DFT results

formula, symmetry, method, minimum pair distance r_min (H atoms omitted) [Å]
monoclinic SnGeSi, C2/m, DFT-PBEsol, 2.348
monoclinic ordered Si₀.₅Ge₀.₅, Cm, DFT-PBE, 2.369